Computed values

amorphous indium gallium zinc oxide with an atomic ratio of In:Ga:Zn = 4:2:3, In atom (neighbours O at 2.11, 2.17, 2.19, 2.26 and 2.35 Å; H at 1.83 Å; nearest metal In at 3.03 Å; 1.83 Å from the defect) at an O vacancy holding one H (charge +1; as H on metal; the missing O was bonded to 3 In; nearest metals In at 2.0 Å, In at 2.5 Å, Zn at 2.8 Å, In at 2.9 Å and In at 3.3 Å) by HSE06 ΔSCF on r2SCAN geometries (remark: not checked against measurements; a learned potential made the glass; without the cell's charged background, about 0.2 eV higher per unit of positive charge) => core-level In 3d binding-energy shift (relative to its element's mean in the defect-free film) -0.30 eV
amorphous indium gallium zinc oxide with an atomic ratio of In:Ga:Zn = 1:3:2, In atom (with a share of the trapped electrons; neighbours O at 2.20, 2.27 and 2.35 Å; nearest metal Zn at 2.88 Å; 3.05 Å from the defect) at interstitial H (charge -1; as a hydroxyl; nearest metals Ga at 2.4 Å, Zn at 2.5 Å, In at 3.1 Å, Ga at 3.4 Å and Zn at 3.7 Å) by HSE06 ΔSCF on r2SCAN geometries (remark: not checked against measurements; a learned potential made the glass; it may ionize in a larger cell; metals trap two of the electrons, and in HSE06 such forms are almost never as stable as charge +1; without the cell's charged background, about 0.2 eV higher per unit of positive charge) => core-level In 3d binding-energy shift (relative to its element's mean in the defect-free film) -1.05 eV
amorphous In-Ga-Zn oxide (In:Ga:Zn = 2:1:1), In atom (neighbours O at 2.04, 2.14, 2.23 and 2.31 Å; H at 1.86 Å; nearest metal In at 3.13 Å; 1.86 Å from the defect) at an O vacancy holding two H (charge 0; as two H on metals; the missing O was bonded to 3 In and 1 Zn; nearest metals In at 2.0 Å, In at 2.2 Å, In at 2.3 Å, Zn at 3.1 Å and Ga at 3.6 Å) by r2SCAN ΔSCF (remark: not checked against measurements; a learned potential made the glass) => core-level In 3d binding-energy shift (relative to its element's mean in the defect-free film) 0.30 eV
elemental silicon (Si), substitutional In impurity next to a substitutional C impurity, charge -1, atom: In with 1 C at 2.31 Å and 3 Si at 2.56 Å, part of the defect by PBEsol ΔSCF on r2SCAN geometries (remark: such values missed their lab check, which had only other elements; one k-point can split like atoms by about 0.3 eV) => core-level In 3d binding-energy shift (relative to In on Si's site at charge -1) 0.32 eV
amorphous In-Ga-O with In:Ga = 3:1, In atom (with a share of the trapped electrons; neighbours O at 2.10, 2.13, 2.21 and 2.21 Å; nearest metal In at 3.11 Å; 4.67 Å from the defect) at interstitial H (charge -1; as a hydroxyl; nearest metals In at 2.5 Å, In at 2.5 Å, In at 2.8 Å, In at 3.0 Å and In at 3.1 Å) by LAK ΔSCF on r2SCAN geometries (remark: not checked against measurements; a learned potential made the glass; it may ionize in a larger cell; metals trap two of the electrons, and in HSE06 such forms are almost never as stable as charge +1; includes a lasting rearrangement of the glass; without the cell's charged background, about 0.2 eV higher per unit of positive charge) => core-level In 3d binding-energy shift (relative to its element's mean in the defect-free film) -0.21 eV
low-density a-InGaZnO₄ model with ρ = 5.53 g·cm⁻³, In atom (neighbours O at 2.03, 2.05, 2.07 and 2.13 Å; nearest metal Zn at 3.11 Å; 2.36 Å from the defect) at an O vacancy (charge +2; the missing O was bonded to 2 In and 1 Ga; nearest metals In at 2.4 Å, In at 2.5 Å, Ga at 2.9 Å, Ga at 3.0 Å and Zn at 3.1 Å) by r2SCAN ΔSCF (remark: not checked against measurements; a learned potential made the glass; without the cell's charged background, about 0.2 eV higher per unit of positive charge) => core-level In 3d binding-energy shift (relative to its element's mean in the defect-free film) 0.71 eV
amorphous In-Zn-O with In:Zn = 1:3, In atom (neighbours O at 2.10, 2.11, 2.16, 2.19 and 2.20 Å; nearest metal Zn at 2.95 Å), quenched sample no. 1, free of defects by LAK ΔSCF on r2SCAN geometries (remark: not checked against measurements; a learned potential made the glass) => core-level In 3d binding-energy shift (relative to its element's mean in the defect-free film) 0.12 eV
amorphous In-Ga-Zn oxide (In:Ga:Zn = 1:2:1), In atom (with a share of the trapped electrons; neighbours O at 2.10, 2.17, 2.38 and 2.42 Å; nearest metal In at 2.81 Å; 3.99 Å from the defect) at interstitial H (charge -1; as a hydroxyl; nearest metals Zn at 2.3 Å, Zn at 2.4 Å, Ga at 2.5 Å, In at 2.7 Å and In at 3.0 Å) by HSE06 ΔSCF on r2SCAN geometries (remark: not checked against measurements; a learned potential made the glass; metals trap two of the electrons, and in HSE06 such forms are almost never as stable as charge +1; without the cell's charged background, about 0.2 eV higher per unit of positive charge) => core-level In 3d binding-energy shift (relative to its element's mean in the defect-free film) -0.50 eV